DFT results

With PBEsol + Boltzmann transport, we obtain for CsCl-type RuAl(110) with one adsorbed Cl atom per cell (101 Å² surface cell) (remark: the same calculation in r2SCAN missed its lab check on pure metals) a drift-momentum loss fraction 1 − p on electron scattering (specular = 0) of 0.522, a resistivity size-effect coefficient per surface, Δρ × t, thick-film limit, average over current directions of 5.68 μΩ cm nm, a thickness-normalized surface resistivity contribution, Δρ·t per surface, thick film, [001] current direction of 1.79 μΩ cm nm, a thickness-normalized surface resistivity contribution, Δρ·t per surface, thick film, [1-10] current direction of 9.58 μΩ cm nm, a per-defect diffuse scattering cross section of 10.4 Å² and a Δ(ρt) relative to the clean surface, per defect per nm² of 1.13 μΩ cm nm. With r2SCAN + Boltzmann transport, we obtain for Mo-terminated A15 Mo3Si(100) with a flat, clean surface (primitive surface cell) (remark: this method missed its lab check on pure metals) a drift-momentum loss fraction 1 − p on electron scattering (specular = 0) of 0.104, a resistivity size-effect coefficient per surface, Δρ × t, thick-film limit, average over current directions of 2.08 μΩ cm nm, a single-surface contribution to Δρ·d in a thick film with current along the better-conducting of two orthogonal in-plane axes of 1.85 μΩ cm nm, a thick-film (ρ − ρ_bulk)·d per surface for current along the more resistive of two perpendicular in-plane axes of 2.30 μΩ cm nm, a diffuse fraction (1 − p) for the unrelaxed atomic positions, 0 for mirror-like reflection of 0.117 and a fully diffuse value of one surface's contribution to (ρ − ρ0)d in a thick film of 19.95 μΩ cm nm. Calculations on hcp Ru(0001) under a thin melt-quenched SiO2 layer deposited with about 4 extra O atoms per nm² (layer areal density 42 atoms/nm², average of 2 samples, 101 Å² in-plane cell) with r2SCAN + Boltzmann transport (remark: this method missed its lab check; a learned potential made the layer) yield a drift-momentum loss fraction 1 − p on electron scattering (specular = 0) of 0.630 and an excess resistivity × film thickness per surface, thick-film limit of 4.51 μΩ cm nm. With r2SCAN + Boltzmann transport, we obtain for CsCl-type NiAl(110) surface with an annealed, randomly deposited N coverage of 6.5 nm⁻² (averaged over 2 configurations, surface cell area 93 Å²) (remark: this method missed its lab check on pure metals; some of the deposited atoms didn't stay) a drift-momentum loss fraction 1 − p on electron scattering (specular = 0) of 0.888, a resistivity size-effect coefficient per surface, Δρ × t, thick-film limit, average over current directions of 12.30 μΩ cm nm, a thickness-normalized surface resistivity contribution, Δρ·t per surface, thick film, [001] current direction of 9.20 μΩ cm nm and a thickness-normalized surface resistivity contribution, Δρ·t per surface, thick film, [1-10] current direction of 15.40 μΩ cm nm. Calculations on bcc Mo(211) under a thin melt-quenched TaN layer (layer of 44 atoms per nm², mean of 2 samples, 146 Å² surface cell) with LAK + Boltzmann transport (remark: the same calculation in r2SCAN missed its lab check; a learned potential made the layer) yield a drift-momentum loss fraction 1 − p on electron scattering (specular = 0) of 0.763, a resistivity size-effect coefficient per surface, Δρ × t, thick-film limit, average over current directions of 9.05 μΩ cm nm, a thickness-normalized surface resistivity contribution, Δρ·t per surface, thick film, [1-1-1] current direction of 8.15 μΩ cm nm and a thickness-normalized surface resistivity contribution, Δρ·t per surface, thick film, [01-1] current direction of 9.95 μΩ cm nm. Calculations on the aluminum-terminated (110) face of theta-phase CuAl2 after adsorption of one copper atom per cell (cut with its top layer 1.35 Å above the next (Al) layer, termination variant 1, 163 Å² surface cell) with LAK + Boltzmann transport (remark: the same calculation in r2SCAN missed its lab check on pure metals) yield a drift-momentum loss fraction 1 − p on electron scattering (specular = 0) of 0.414, a resistivity size-effect coefficient per surface, Δρ × t, thick-film limit, average over current directions of 5.56 μΩ cm nm, a thickness-normalized surface resistivity contribution, Δρ·t per surface, thick film, [001] current direction of 4.56 μΩ cm nm, a thickness-normalized surface resistivity contribution, Δρ·t per surface, thick film, [1-10] current direction of 6.57 μΩ cm nm, a per-defect diffuse scattering cross section of 3.8 Å² and a Δ(ρt) relative to the clean surface, per defect per nm² of 0.51 μΩ cm nm. Calculations on clean Si-terminated CaSi(110) surface (CrB-type structure) (termination whose next layer down is (Si) at a depth of 0.57 Å, minimal surface unit cell) with PBEsol + Boltzmann transport (remark: the same calculation in r2SCAN missed its lab check on pure metals) yield a drift-momentum loss fraction 1 − p on electron scattering (specular = 0) of 0.535, a resistivity size-effect coefficient per surface, Δρ × t, thick-film limit, average over current directions of 29.07 μΩ cm nm, a thickness-normalized surface resistivity contribution, Δρ·t per surface, thick film, [001] current direction of 4.09 μΩ cm nm, a thickness-normalized surface resistivity contribution, Δρ·t per surface, thick film, [1-10] current direction of 54.12 μΩ cm nm, a diffuse fraction (1 − p) for the unrelaxed atomic positions, 0 for mirror-like reflection of 0.576 and a fully diffuse value of one surface's contribution to (ρ − ρ0)d in a thick film of 54.31 μΩ cm nm. Calculations on fcc Ir(100) surface with one N adatom per surface cell (slab cell with in-plane area A = 118 Å^2) with r2SCAN + Boltzmann transport (remark: this method missed its lab check) yield a drift-momentum loss fraction 1 − p on electron scattering (specular = 0) of 0.442, an excess resistivity × film thickness per surface, thick-film limit of 3.28 μΩ cm nm, a per-defect diffuse scattering cross section of 20.7 Å² and a Δ(ρt) relative to the clean surface, per defect per nm² of 1.54 μΩ cm nm. With LAK + Boltzmann transport, we obtain for N-adsorbed IrAl(110) surface in the CsCl structure, 1 N atom per cell (slab cell with in-plane area A = 101 Å^2) (remark: the same calculation in r2SCAN missed its lab check on pure metals; a wider cell would probably scatter more) a drift-momentum loss fraction 1 − p on electron scattering (specular = 0) of 0.354, a resistivity size-effect coefficient per surface, Δρ × t, thick-film limit, average over current directions of 17.27 μΩ cm nm, a thickness-normalized surface resistivity contribution, Δρ·t per surface, thick film, [001] current direction of 5.77 μΩ cm nm, a thickness-normalized surface resistivity contribution, Δρ·t per surface, thick film, [1-10] current direction of 29.12 μΩ cm nm, a per-defect diffuse scattering cross section of 6.9 Å² and a Δ(ρt) relative to the clean surface, per defect per nm² of 3.38 μΩ cm nm. Calculations on bcc W(100) with 8.1 N atoms per nm², deposited at random and annealed (mean of 2 samples, 161 Å² surface cell) with PBEsol + Boltzmann transport (remark: the same calculation in r2SCAN missed its lab check; the bare face reconstructs in this cell) yield a drift-momentum loss fraction 1 − p on electron scattering (specular = 0) of 0.815 and an excess resistivity × film thickness per surface, thick-film limit of 14.11 μΩ cm nm. Calculations on Si-terminated fluorite CoSi2(111) roughened by 0.75 monolayer of its own atoms on random lattice sites (mean of 2 samples, cut with its top layer 0.77 Å above the next (Co) layer, 147 Å² surface cell) with r2SCAN + Boltzmann transport (remark: this method missed its lab check on pure metals) yield a drift-momentum loss fraction 1 − p on electron scattering (specular = 0) of 0.780 and an excess resistivity × film thickness per surface, thick-film limit of 14.73 μΩ cm nm. With LAK + Boltzmann transport, we obtain for fcc Al(111) with an ordered adlayer of one O atom per primitive surface cell (primitive surface cell) (remark: the same calculation in r2SCAN missed its lab check; the layer's order was imposed; the layer has no moiré or disorder to scatter from) a drift-momentum loss fraction 1 − p on electron scattering (specular = 0) of 0.741 and an excess resistivity × film thickness per surface, thick-film limit of 7.17 μΩ cm nm. Calculations on hcp Ru(11-20) roughened by 0.5 monolayer of its own atoms on random lattice sites (averaged over 2 configurations, surface cell area 80 Å²) with r2SCAN + Boltzmann transport (remark: this method missed its lab check) yield a drift-momentum loss fraction 1 − p on electron scattering (specular = 0) of 0.809, a resistivity size-effect coefficient per surface, Δρ × t, thick-film limit, average over current directions of 6.23 μΩ cm nm, a thickness-normalized surface resistivity contribution, Δρ·t per surface, thick film, [0001] current direction of 3.35 μΩ cm nm and a thickness-normalized surface resistivity contribution, Δρ·t per surface, thick film, [1-100] current direction of 9.11 μΩ cm nm. Calculations on I4/mmm Pt2Si(112) with one adsorbed F atom per cell (slab cell with in-plane area A = 137 Å^2) with LAK + Boltzmann transport (remark: the same calculation in r2SCAN missed its lab check on pure metals) yield a drift-momentum loss fraction 1 − p on electron scattering (specular = 0) of 0.797, a resistivity size-effect coefficient per surface, Δρ × t, thick-film limit, average over current directions of 23.87 μΩ cm nm, a thickness-normalized surface resistivity contribution, Δρ·t per surface, thick film, [11-1] current direction of 21.12 μΩ cm nm, a thickness-normalized surface resistivity contribution, Δρ·t per surface, thick film, [1-10] current direction of 26.59 μΩ cm nm, a per-defect diffuse scattering cross section of -0.5 Å² and a Δ(ρt) relative to the clean surface, per defect per nm² of -0.15 μΩ cm nm. With PBEsol + Boltzmann transport, we obtain for Al-terminated CsCl-type NiAl(100) under a thin melt-quenched Al2O3 layer (layer areal density 50 atoms/nm², average of 2 samples, 131 Å² in-plane cell) (remark: the same calculation in r2SCAN missed its lab check on pure metals; a learned potential made the layer) a drift-momentum loss fraction 1 − p on electron scattering (specular = 0) of 0.676 and an excess resistivity × film thickness per surface, thick-film limit of 7.74 μΩ cm nm. Calculations on bcc Mo(100) roughened by a compact island of about half a monolayer of its own atoms (159 Å² surface cell) with PBEsol + Boltzmann transport (remark: the same calculation in r2SCAN missed its lab check; the bare face reconstructs in this cell) yield a drift-momentum loss fraction 1 − p on electron scattering (specular = 0) of 0.816 and an excess resistivity × film thickness per surface, thick-film limit of 10.00 μΩ cm nm. With LAK + Boltzmann transport, we obtain for clean PdSi(010) surface (MnP-type structure) ((1×1) surface cell) (remark: the same calculation in r2SCAN missed its lab check on pure metals) a drift-momentum loss fraction 1 − p on electron scattering (specular = 0) of 0.500, a resistivity size-effect coefficient per surface, Δρ × t, thick-film limit, average over current directions of 11.32 μΩ cm nm, a thickness-normalized surface resistivity contribution, Δρ·t per surface, thick film, [100] current direction of 8.78 μΩ cm nm, a thickness-normalized surface resistivity contribution, Δρ·t per surface, thick film, [001] current direction of 13.85 μΩ cm nm, a diffuse fraction (1 − p) for the unrelaxed atomic positions, 0 for mirror-like reflection of 0.484 and a fully diffuse value of one surface's contribution to (ρ − ρ0)d in a thick film of 22.65 μΩ cm nm. With r2SCAN + Boltzmann transport, we obtain for fcc Ir(111) under a graphene monolayer (slab cell with in-plane area A = 102 Å^2) (remark: this method missed its lab check) a drift-momentum loss fraction 1 − p on electron scattering (specular = 0) of 0.510 and an excess resistivity × film thickness per surface, thick-film limit of 2.99 μΩ cm nm. With r2SCAN + Boltzmann transport, we obtain for fcc Rh(111) with one adsorbed Al atom per cell (100 Å² surface cell) (remark: this method missed its lab check) a drift-momentum loss fraction 1 − p on electron scattering (specular = 0) of 0.734, an excess resistivity × film thickness per surface, thick-film limit of 3.81 μΩ cm nm, a per-defect diffuse scattering cross section of 10.0 Å² and a Δ(ρt) relative to the clean surface, per defect per nm² of 0.52 μΩ cm nm. With PBEsol + Boltzmann transport, we obtain for D513 Ni2Al3(11-20) roughened by a half-monolayer strip of its own atoms between two straight steps (step-to-step spacing L ≈ 13.9 Å, 135 Å² periodic surface cell) (remark: the same calculation in r2SCAN missed its lab check on pure metals) a drift-momentum loss fraction 1 − p on electron scattering (specular = 0) of 0.396, a resistivity size-effect coefficient per surface, Δρ × t, thick-film limit, average over current directions of 11.00 μΩ cm nm, a per-surface coefficient of the 1/thickness term in thick-film resistivity along [0001], parallel to the step edges of 7.93 μΩ cm nm and a size-effect resistivity increase × thickness for one surface (thick film, J ∥ [1-100], J ⊥ steps) of 14.09 μΩ cm nm. Calculations on fcc Cu(111) with one adsorbed S atom per cell (89 Å² surface cell) with LAK + Boltzmann transport (remark: the same calculation in r2SCAN missed its lab check) yield a drift-momentum loss fraction 1 − p on electron scattering (specular = 0) of 0.442, an excess resistivity × film thickness per surface, thick-film limit of 5.19 μΩ cm nm, a per-defect diffuse scattering cross section of 21.1 Å² and a Δ(ρt) relative to the clean surface, per defect per nm² of 2.48 μΩ cm nm. Calculations on clean Si-terminated IrSi(001) surface (MnP-type structure) (termination whose next layer down is (Ir) at a depth of 0.89 Å, minimal surface unit cell) with PBEsol + Boltzmann transport (remark: the same calculation in r2SCAN missed its lab check on pure metals) yield a drift-momentum loss fraction 1 − p on electron scattering (specular = 0) of 0.669, a resistivity size-effect coefficient per surface, Δρ × t, thick-film limit, average over current directions of 52.41 μΩ cm nm, a thickness-normalized surface resistivity contribution, Δρ·t per surface, thick film, [010] current direction of 0.21 μΩ cm nm, a thickness-normalized surface resistivity contribution, Δρ·t per surface, thick film, [100] current direction of 104.98 μΩ cm nm, a diffuse fraction (1 − p) for the unrelaxed atomic positions, 0 for mirror-like reflection of 0.516 and a fully diffuse value of one surface's contribution to (ρ − ρ0)d in a thick film of 78.31 μΩ cm nm. With LAK + Boltzmann transport, we obtain for clean Ni-terminated NiSi(101) surface (MnP-type structure) (termination whose next layer down is (Si) at a depth of 0.21 Å, minimal surface unit cell) (remark: the same calculation in r2SCAN missed its lab check on pure metals) a drift-momentum loss fraction 1 − p on electron scattering (specular = 0) of 0.493, a resistivity size-effect coefficient per surface, Δρ × t, thick-film limit, average over current directions of 13.27 μΩ cm nm, a thickness-normalized surface resistivity contribution, Δρ·t per surface, thick film, [010] current direction of 10.78 μΩ cm nm, a thickness-normalized surface resistivity contribution, Δρ·t per surface, thick film, [10-1] current direction of 15.75 μΩ cm nm, a diffuse fraction (1 − p) for the unrelaxed atomic positions, 0 for mirror-like reflection of 0.527 and a fully diffuse value of one surface's contribution to (ρ − ρ0)d in a thick film of 26.93 μΩ cm nm. With LAK + Boltzmann transport, we obtain for Ti-adsorbed RhAl(110) surface in the CsCl structure, 1 Ti atom per cell (slab cell with in-plane area A = 100 Å^2) (remark: the same calculation in r2SCAN missed its lab check on pure metals; a wider cell would probably scatter more) a drift-momentum loss fraction 1 − p on electron scattering (specular = 0) of 0.353, a resistivity size-effect coefficient per surface, Δρ × t, thick-film limit, average over current directions of 10.35 μΩ cm nm, a thickness-normalized surface resistivity contribution, Δρ·t per surface, thick film, [001] current direction of 14.04 μΩ cm nm, a thickness-normalized surface resistivity contribution, Δρ·t per surface, thick film, [1-10] current direction of 6.62 μΩ cm nm, a per-defect diffuse scattering cross section of 25.5 Å² and a Δ(ρt) relative to the clean surface, per defect per nm² of 7.46 μΩ cm nm.